First-principles data

Compound  Symmetry  Case  Functional  Remark  Result  experiment
CoAgRu2  #191  -  r²SCAN  -  density of states N(E) averaged over approximately EF ± 0.4 eV 0.781 states/eV per atom; degree of spin polarisation around EF -49.35 %; highest spin moment of any atom 2.494 Bohr magnetons  -
TaSiC2  #156  -  SCAN  -  density of states N(E) averaged over approximately EF ± 0.4 eV 0.342 states/eV per atom  -
CsCl-type MnZn  -  -  optB88-vdW  -  density of states N(E) averaged over approximately EF ± 0.4 eV 0.680 states/eV per atom; highest spin moment of any atom 3.275 Bohr magnetons  Mn0.50Zn0.50 (alloy, β1, CsCl type, Pm-3m): ordered moment = 3.4 μB (for Mn, canted, total Mn moment, neutron diffraction)
Fe3N4  #227  -  PBEsol  -  density of states N(E) averaged over approximately EF ± 0.4 eV 0.697 states/eV per atom; degree of spin polarisation around EF -26.09 %; highest spin moment of any atom 1.488 Bohr magnetons  -
MoSiC2  #156  P3m1 order with 38% unlike pairs  PBE  -  density of states N(E) averaged over approximately EF ± 0.4 eV 0.438 states/eV per atom; E_rel (reference: P3m1 ordering, 25% unlike pairs) 63.00 meV/atom  -
NbSiC2  #186  -  WC  -  density of states N(E) averaged over approximately EF ± 0.4 eV 0.405 states/eV per atom  -
MnVNP  #9  -1.6% biaxial strain in the (001) plane  r²SCAN  doubtful: the average over energy may be far from the value at the Fermi level itself, and can even change the other way  density of states N(E) averaged over approximately EF ± 0.4 eV 0.702 states/eV per atom  -
Ga3V3As8  #174  -  RPBE  -  density of states N(E) averaged over approximately EF ± 0.4 eV 0.467 states/eV per atom; degree of spin polarisation around EF 25.67 %; highest spin moment of any atom 0.388 Bohr magnetons  -
ZrV4C3  #194  at 5 GPa  SCAN  -  density of states N(E) averaged over approximately EF ± 0.4 eV 0.654 states/eV per atom  -
Ta5P6  #193  +3% uniaxial strain along [11-20], other dimensions held  PBE  -  density of states N(E) averaged over approximately EF ± 0.4 eV 0.436 states/eV per atom; E(ε) − E(0) 10.20 meV/atom; uniaxial tensile stress (negative in compression) 6.457 GPa  -
NbMoSn2S8  #25  -  MS2  -  density of states N(E) averaged over approximately EF ± 0.4 eV 0.377 states/eV per atom  -
Mo3ReS5Se3  Pm  +1.5% biaxial strain in the (001) plane, other dimensions held  optB86b-vdW  -  density of states N(E) averaged over approximately EF ± 0.4 eV 0.289 states/eV per atom  -
TaNbN2  Pmmn  -  PBE  -  density of states N(E) averaged over approximately EF ± 0.4 eV 0.180 states/eV per atom  -
NbO2  C2/m  +2.4% biaxial strain in the (100) plane, other dimensions held  AM05  -  density of states N(E) averaged over approximately EF ± 0.4 eV 0.294 states/eV per atom  -
AlB5P6  #38  at 1.5 GPa  GFN1-xTB (tight binding)  -  density of states N(E) averaged over approximately EF ± 0.4 eV 0.100 states/eV per atom  -
In  Pmmn  at 1 GPa  vdW-DF2  -  density of states N(E) averaged over approximately EF ± 0.4 eV 0.601 states/eV per atom; ΔH relative to Pm-3m -48.77 meV/atom  -
NaO  Pm-3m  -  PBEsol+D3(BJ)  -  density of states N(E) averaged over approximately EF ± 0.4 eV 1.099 states/eV per atom  -
TaRuO4  P21/c  -  PBE  doubtful  density of states N(E) averaged over approximately EF ± 0.4 eV 0.485 states/eV per atom; degree of spin polarisation around EF -61.04 %  -
NbMoS4  P-3m1  +0.8% biaxial strain in the (0001) plane  GFN1-xTB (tight binding)  doubtful: it relaxed to a cell whose proportions differ from the given one's by over 8%  density of states N(E) averaged over approximately EF ± 0.4 eV 0.465 states/eV per atom; E(ε) − E(0) 1.258 meV/atom; direction-averaged in-plane stress σip (positive for tension) 1.295 GPa  -
W3VSe2Te6  #6  -  LDA  -  density of states N(E) averaged over approximately EF ± 0.4 eV 0.366 states/eV per atom  -
PbTiCSn  P3m1  -  PBEsol  -  density of states N(E) averaged over approximately EF ± 0.4 eV 0.591 states/eV per atom  -
WTa3O8  #65  +1% biaxial strain in the (001) plane  revPBE  -  density of states N(E) averaged over approximately EF ± 0.4 eV 0.429 states/eV per atom  -
Hf8C3N3  #12  C2/m order with 33% unlike pairs  BLYP  -  density of states N(E) averaged over approximately EF ± 0.4 eV 0.458 states/eV per atom  -
TiRu3O8  #12  -2% uniaxial strain along [001]  r²SCAN  -  density of states N(E) averaged over approximately EF ± 0.4 eV 0.631 states/eV per atom; E(ε) − E(0) 1.585 meV/atom; uniaxial tensile stress (negative in compression) -2.216 GPa  -
WZrS2Se2  #6  -  PBE+D3(BJ)  -  density of states N(E) averaged over approximately EF ± 0.4 eV 0.546 states/eV per atom  -
chromium(III) nitride  #139  +1.2% biaxial strain in the (100) plane  PBEsol  doubtful  density of states N(E) averaged over approximately EF ± 0.4 eV 0.634 states/eV per atom  -
TiIrO4  #14  -1.5% uniaxial strain along [001]  r²SCAN  -  density of states N(E) averaged over approximately EF ± 0.4 eV 0.363 states/eV per atom  -
RuNi5Cu  P-6m2  -  PBE  -  density of states N(E) averaged over approximately EF ± 0.4 eV 1.499 states/eV per atom; degree of spin polarisation around EF -42.02 %; highest spin moment of any atom 0.662 Bohr magnetons  -
SnPt3Se8  #12  +2% biaxial strain in the (100) plane, other dimensions held  PBE+D3(BJ)  -  density of states N(E) averaged over approximately EF ± 0.4 eV 0.230 states/eV per atom; E(ε) − E(0) 10.87 meV/atom; direction-averaged in-plane stress σip (positive for tension) 3.985 GPa  -
CoAgCu  P3m1  -  optB88-vdW  -  density of states N(E) averaged over approximately EF ± 0.4 eV 0.879 states/eV per atom; highest spin moment of any atom 1.632 Bohr magnetons  -
C14 Be2Fe  -  -  SCAN  -  density of states N(E) averaged over approximately EF ± 0.4 eV 0.267 states/eV per atom; degree of spin polarisation around EF -3.73 %; highest spin moment of any atom 2.315 Bohr magnetons  -
VWO5  #31  spins ferromagnetic  PBEsol  doubtful  density of states N(E) averaged over approximately EF ± 0.4 eV 0.256 states/eV per atom; degree of spin polarisation around EF 63.40 %  -